When NaSnVO$_{5}$ (C2/c) is calculated with r2SCAN shifted to the HSE06 gap, the n(589 nm) at 13° from the a axis is 1.94, the n(589 nm) at 37° from c is 1.98 and the index of refraction along b at a wavelength of 589 nm is 2.02.